Computed values

Within r2SCAN+rVV10, a surface Ti atom (bonded to 4 O, and to 2 F of the adsorbate; 0.8 Å below the adsorbate-free surface's top heavy atom) beside reacted NF3 (split into NO (with O from the slab, with no bond to the surface) and 3 × F (on Ti)) on clean anatase TiO2(101) (adsorbed at an areal density of 0.86/nm²) (remark: other products may be lower) is found to have a length of the shortest titanium–oxygen bond of 1.87 angstrom, a distance from Ti to its farthest bonded O neighbor of 1.97 angstrom, a minimum substrate–adsorbate bond length d(Ti–F) of 1.95 angstrom and a d_max(Ti–F) to the adsorbate of 2.12 angstrom.